Simulation summary

According to ωB97M-V//r2SCAN+rVV10, the reaction O-H* + Ru(tmm)(CO)3 → O-Ru(CO)3(tmm·H)* (Ru(tmm)(CO)3 = tricarbonyl(trimethylenemethane)ruthenium) at a full inhibitor layer of (tert-butyl)(dimethylamino)dimethylsilane (bound by SiMe2(tBu)(NMe2) + H* → SiC6H15* + C2H7N; 2.1 per nm²), less one molecule per cell, on a-SiO2 with a surface OH coverage of 4.1 per nm² (slab cell with a surface area of 1.45 nm²) (remark: not checked against measurements; one patch of a glass that a learned potential made; the slab has a lower form) has a ΔE, separated reactants → adsorbed products of -0.61 eV. According to r2SCAN meta-GGA, cleavage on the (001) plane of NbAl3 in I4/mmm (D022 structure, cut between atomic planes 2.14 Å apart, with Al outermost on one side and Nb and Al on the other) has a number of broken bonds per unit area of 54.5 per nm² and a longitudinal elastic constant normal to the plane of 293 GPa.